Calculations on a neutral La-site vacancy (next to 6 Te) in La4PoTe3 (Pm-3m) (32-atom cell) with GGA-PBEsol yield a density of states N(E) averaged over approximately EF ± 0.4 eV of 0.641 states/eV per atom.
Calculations on a substitutional Cl impurity at the Te site in 1T-palladium ditelluride (1 in 36) with r2SCAN meta-GGA yield a density of states N(E) averaged over approximately EF ± 0.4 eV of 0.468 states/eV per atom.
With revTPSS, we obtain for Ta2PdSe6 (C2/m) a density of states N(E) averaged over approximately EF ± 0.4 eV of 0.189 states/eV per atom.
Calculations on a substitutional In impurity at the Ag site in Sr7Ag3 (P63mc) (1 in 12) with r2SCAN+SOC yield a density of states N(E) averaged over approximately EF ± 0.4 eV of 0.864 states/eV per atom.
With DFT-LDA, we obtain for rocksalt gallium telluride (Fm-3m) a density of states N(E) averaged over approximately EF ± 0.4 eV of 0.367 states/eV per atom.
With HISS, we obtain for HfTi2MoN4 (P-3m1) a density of states N(E) averaged over approximately EF ± 0.4 eV of 0.290 states/eV per atom.
Calculations on Cu6GaO8 (I4/mmm) with HSE12s yield a density of states N(E) averaged over approximately EF ± 0.4 eV of 0.347 states/eV per atom.
With rev-vdW-DF2, we obtain for a substitutional Ti impurity at the Hf site in hexagonal hafnium diboride (1 in 8) a density of states N(E) averaged over approximately EF ± 0.4 eV of 0.113 states/eV per atom.
Calculations on a substitutional Pt impurity at the Ni site in Pd3Ni3In14 (R3m) (1 in 6) with HSE06 hybrid DFT yield a density of states N(E) averaged over approximately EF ± 0.4 eV of 0.202 states/eV per atom.
Calculations on a substitutional Pd impurity at the Ir site in L12 VIr3 (1 in 24) with HSE06 hybrid DFT yield a density of states N(E) averaged over approximately EF ± 0.4 eV of 0.369 states/eV per atom.
With BLYP, we obtain for neutral Sc on the Hf site in Sc2Hf2N3 (P-1) (28-atom cell) a density of states N(E) averaged over approximately EF ± 0.4 eV of 0.333 states/eV per atom.
Calculations on a neutral Sc-site vacancy (site 3 of 3) in Sc5Rh6Ga (Immm) (24-atom cell) with HSE06 hybrid DFT yield a density of states N(E) averaged over approximately EF ± 0.4 eV of 0.261 states/eV per atom.
With HSE06 hybrid DFT, we obtain for Ta2NbVN4 (Pmm2) a density of states N(E) averaged over approximately EF ± 0.4 eV of 0.043 states/eV per atom.
With PBEsol+SOC, we obtain for Sr2Cu4Ga3Sn (P-4m2) a density of states N(E) averaged over approximately EF ± 0.4 eV of 0.450 states/eV per atom.
Calculations on Ba3Ag8 (Immm) with r2SCAN+rVV10 yield a density of states N(E) averaged over approximately EF ± 0.4 eV of 0.361 states/eV per atom.
With GGA-PBEsol, we obtain for neutral Pt on the Si site in Pt5PbSi (P4/mmm) (28-atom cell) a density of states N(E) averaged over approximately EF ± 0.4 eV of 0.525 states/eV per atom.
Calculations on a substitutional Ta impurity at the Cu site in CaCuO2 (P4/mmm) (1 in 8) with BEEF-vdW yield a density of states N(E) averaged over approximately EF ± 0.4 eV of 0.201 states/eV per atom.
Calculations on a substitutional P impurity at the S site (site 6 of 6) in NbSnS3Se (P3m1) (1 in 18) with HSE06+D3(BJ) yield a density of states N(E) averaged over approximately EF ± 0.4 eV of 0.267 states/eV per atom.
Calculations on Ni substituting for V in MgV2O4 (I41/amd) (1 in 8) with r2SCAN+rVV10 yield a density of states N(E) averaged over approximately EF ± 0.4 eV of 0.460 states/eV per atom, a spin polarisation near the Fermi level of -11.68 % and a largest single-site spin moment (m_max) of 1.639 Bohr magnetons.
Calculations on Ru2Co5Ni3 (P3m1) with r2SCAN meta-GGA yield a density of states N(E) averaged over approximately EF ± 0.4 eV of 0.976 states/eV per atom, a spin polarisation near the Fermi level of -34.48 % and a largest single-site spin moment (m_max) of 2.024 Bohr magnetons.
With GGA-PBEsol, we obtain for a neutral Sr-on-Ca antisite in SrCa3Pt (Pm-3m) (40-atom cell) a density of states N(E) averaged over approximately EF ± 0.4 eV of 0.668 states/eV per atom.
With r2SCAN+SOC, we obtain for Nb6Cu7 (R-3m) a density of states N(E) averaged over approximately EF ± 0.4 eV of 0.961 states/eV per atom.
With GGA-PBEsol, we obtain for Ir2Ag3PtNi2Al8 (Amm2) a density of states N(E) averaged over approximately EF ± 0.4 eV of 0.308 states/eV per atom and a mixing energy relative to IrPt2NiAl4 and IrAg2NiAl4 in the I4mm structure of -8.808 meV/atom.
With HSE06 hybrid DFT, we obtain for neutral Mo on the W site in NbW2Mo3 (Cmmm) (36-atom cell) a density of states N(E) averaged over approximately EF ± 0.4 eV of 0.353 states/eV per atom.
With r2SCAN meta-GGA, we obtain for a neutral Ni vacancy (site 3 of 3) in Ca2Ni3P4 (P-4m2) (36-atom cell) a density of states N(E) averaged over approximately EF ± 0.4 eV of 0.476 states/eV per atom.
Calculations on a neutral O-site vacancy in Ir2HgO6 (P-31m) (27-atom cell) with TASK yield a density of states N(E) averaged over approximately EF ± 0.4 eV of 0.469 states/eV per atom, a spin polarisation near the Fermi level of -14.21 %, a net spin magnetization integrated over the cell of 7.474 Bohr magnetons and a largest single-site spin moment (m_max) of 1.037 Bohr magnetons.
Calculations on neutral N at an interstitial site in Ba2GaBi5 (I4mm) (32-atom cell) with DFT-LDA yield a density of states N(E) averaged over approximately EF ± 0.4 eV of 0.468 states/eV per atom.
With HSEsol, we obtain for neutral C at an interstitial site in Sc2AuAl3 (R-3m) (24-atom cell) a density of states N(E) averaged over approximately EF ± 0.4 eV of 0.442 states/eV per atom.
Calculations on a substitutional Y impurity at the Hf site in Hf4Ru7Ge6 (Im-3m) (1 in 8) with rev-vdW-DF2 yield a density of states N(E) averaged over approximately EF ± 0.4 eV of 0.568 states/eV per atom.
Calculations on ordered In0.75Ga0.25Te (Pmmm) with r2SCAN meta-GGA yield a density of states N(E) averaged over approximately EF ± 0.4 eV of 0.380 states/eV per atom.
With r2SCAN meta-GGA, we obtain for Na6CdGe2 (C2/m) a density of states N(E) averaged over approximately EF ± 0.4 eV of 0.125 states/eV per atom.
Calculations on W substituting for Hf in full-Heusler HfNi2Sn (Fm-3m) (1 in 8) with MS-B86bl yield a density of states N(E) averaged over approximately EF ± 0.4 eV of 0.459 states/eV per atom.